## (111) facet of MgO, hydroxylated to 13.1 bridging OH per nm², Zn atom (bonded to 2 C, and to O of the surface) of intact adsorbed ZnEt2, adsorbate coverage of 1.09 per nm²
r2SCAN on r2SCAN+rVV10 geometries results
Bader charge of Zn (ground state): 0.88 e
Bader charge of Zn (with the core hole, counting its charge): 1.42 e
adsorbate's gain of Bader electrons with the core hole (which overstates the charge transfer): 0.14

## dimerized Ge(100)-(2×1) surface with one Cl per dimer atom, after 1.6 O/nm² are adsorbed, 1.28 nm² surface cell
r2SCAN+rVV10 results
remark: a rebuilt layer, which a real surface needn't reach; this method missed its lab check on level shifts
shift of the vacuum level from the unmodified surface (against the potential deep in the slab): 0.12 eV

## ferroelectric orthorhombic HfO₂, Si_Hf-Zr_Hf pair, C1-symmetric defect with net charge -1
RPBE at r2SCAN's lattice results
mean distance from Si to 3 O neighbours (for the defect's Si): 1.723 Å

## theta-TaN (space group P6̄m2), vacancy-mediated Cr diffusion on the Ta sublattice, path: the lowest for long-range travel within one plane
DFT (PBEsol) results
remark: not checked against measurements
lowest principal value of the saddle's elastic dipole less the ground state's orientation average (positive if it expands the crystal): -1.6 eV
middle principal value of the saddle's elastic dipole less the ground state's orientation average (positive if it expands the crystal): 4.8 eV
highest principal value of the saddle's elastic dipole less the ground state's orientation average (positive if it expands the crystal): 17.6 eV

## InAlP₂ (P-4m2) with a substitutional Ge concentration of 6.8×10²⁰/cm³ (6.25% of Al lattice sites), non-SOC calculation, ordered alloy host at its undoped r2SCAN lattice constants, periodic neutral impurity array
LAK on r2SCAN geometries results
remark: not checked against measurements
calculated mean energy of the minority-spin Ge s level in the gap (above the valence band edge): 2.22 eV
calculated bottom of the minority-spin Ge s level in the gap (above the valence band edge): 2.08 eV
calculated top of the minority-spin Ge s level in the gap (above the valence band edge): 2.32 eV
filling of the minority-spin Ge s level in the gap: 0.0 %
share on Ge of the minority-spin Ge s level in the gap: 28 %

## TiN(111) capped by a complete NH layer occupying the next N layer's sites, reaction N-TiCl3* + NH2 → N-TiCl2(NH2)* + Cl (ligand's substitution by a radical; following N-H* + TiCl4 → N-TiCl3* + HCl; the grafted Ti is bonded to one N and two NH of the surface), 0.93 nm² surface cell
rev-vdW-DF2//r2SCAN+rVV10 results
remark: not checked against measurements
reaction energy (from the separated reactants to the separated products): 0.61 eV

## one Ge interstitial in hydrogenated amorphous silicon carbide, a-SiC:H, at 42% H, +2 charge state, Fermi level at the middle of the gap, averaged over supercells using the most stable site in each
HSE06 on r2SCAN geometries results
remark: not checked against measurements; the glass is a bond-switching model
solution energy (against a free Ge atom): 0.38 eV

## Ta(CH₃)₃Cl* on Al-terminated Al₃Ta(110) precovered by C₂H₅* at 2.9 nm⁻², surface cell area 1.4 nm²
rev-vdW-DF2 results
shortest bond from adsorbate Ta to surface Ta: 2.66 Å
shortest bond from adsorbate Ta to surface Al: 2.79 Å
shortest bond from adsorbate C to surface Al: 2.19 Å
shortest bond from adsorbate Cl to surface Al: 2.51 Å
longest Ta-C bond length within the adsorbate: 2.40 Å
Ta-Cl bond length within the adsorbate: 2.48 Å

## ZrSi2 (space group Cmcm), C49 structure, axes c < a < b, in shear on (010) along [001], other stresses relaxed
RPBE results
remark: the same calculation in r2SCAN missed its lab check
ideal shear strength (first peak of the true stress): 13.6 GPa

## aqueous-phase reaction of HF plus H₃PO₄ with the low-k SiCOH model cluster Si(CH₃)(OH)₂–OSi(OH)₃ that breaks the Si–O bond, 3 additional explicit water molecules, 1 M preassociated etchant, associative pathway
ωB97M-V/SMD//B3LYP-D4 results
remark: this method missed its lab check
electronic energy of the reactant complex relative to the separated reactants: -62.7 kJ/mol
electronic energy of the first transition state relative to the separated reactants (Si-F forms and H transfer): -17.8 kJ/mol
electronic energy of the intermediate relative to the separated reactants (adduct): -34.1 kJ/mol
electronic energy of the second transition state relative to the separated reactants (Si-O breaks and H transfer): -27.9 kJ/mol
electronic energy of the product complex relative to the separated reactants: -66.6 kJ/mol

## β-Ga₂O₃ (space group C2/m), Ca_Ga defect, charge 0, spin 1/2, on the Ga site with 6 O at a mean 2.00 Å, about C1 symmetry, nucleus: Ga with 6 O at 1.94 to 2.07 Å, 2.07 Å from the atom with the most spin
r2SCAN on HSE06 geometries results
quadrupole coupling eQVzz/h of ⁶⁹Ga: 12.8 MHz
net spin on the atom (in its Voronoi cell): -0.006 electrons

## isolated Au adatom at the A-type step (square microfacet) of Os(0001)
DFT (PBEsol) results
energy at the step's foot relative to the terrace: -0.993 eV

## hexagonal La2O3 (space group P-3m1), Zn on La's site, charge -2, spin 1/2, about Cs symmetry, nucleus: O with 1 Zn at 2.14 Å and 3 La at 2.40 to 2.43 Å, 2.14 Å from the atom with the most spin, mean of 3 alike
HSE06 hybrid DFT results
remark: this charge is never the stable one
principal ¹⁷O hyperfine value (smallest in size): -49.4 MHz
principal ¹⁷O hyperfine value (middle in size): -49.5 MHz
principal ¹⁷O hyperfine value (largest in size): -67.3 MHz
core-polarization part of the isotropic ¹⁷O hyperfine coupling: 4.07 MHz

## an O vacancy near the interface of amorphous Al2O3 on amorphous SiO2, 6.1 Å into the amorphous SiO2 from interface 1, total charge +1, reaction: among the atoms of Si-H-Si, a step that breaks Si-H and forms O-H
r2SCAN meta-GGA results
remark: one path at one site in one model; a more direct path may be much lower; may include a change elsewhere in the stack; more than one step, with one saddle converged; not checked against measurements
forward barrier: 3.19 eV
reverse barrier: 1.00 eV

## the reaction MoF2* → MoF* + F* on Mo/Si-terminated tetragonal MoSi2(110)
optB88-vdW//rev-vdW-DF2 results
remark: the same calculation in rev-vdW-DF2 missed its lab check
activation barrier from the adsorbed reactant: 0.74 eV

## the reaction SiH2Cl2* → SiH2Cl* + Cl* on Si-terminated TaSi2(10-12) precovered with 17.7 Ta per nm², 1.53 nm² cell
RPBE//rev-vdW-DF2 results
remark: the layer has a lower arrangement that the search missed; the surface itself rearranges; further bonds break past the saddle
energy of the transition state relative to the gas-phase reactant: -2.76 eV